Formula & Symmetry & Case & Functional & Remark & sum of defect formation energy and basal-plane migration barrier, stoichiometric crystal at 300 °C [eV] \\
\hline
molybdenum silicide MoSi₂ & I4/mmm & molybdenum-on-silicon-site plus silicon monovacancy pair & DFT (PBEsol) & the same calculation in r2SCAN missed its lab check on diffusion in compounds; uses lower magnetic states in which it wasn't relaxed; may not be converged with the cell's size & 6.73 \\